DFT results

- Au8Al(100) slab (C2/m), 17.6 Å thin film: hybrid DFT (HSE06) (remark: doubtful: it includes the strain energy of another functional's geometry) surface energy γ 0.99 J/m2
- Zn2Al7 (P-31m), Cd_Zn, 1 out of 6: DFT (LDA) (remark: doubtful) average DOS within approximately ±0.4 eV of the Fermi level 0.332 states/eV per atom
- Ag3NO3Se (R3c), Mn_Ag, 1 out of 12: DFT (r2SCAN) ΔE_sub -1.43 eV
- W11Mo5 (Pm), V_W (q = 0) (site 1 of 8), W-rich case, periodic cell with 32 atoms: r2SCAN+D3(BJ)-ATM (remark: doubtful) E_form 3.69 eV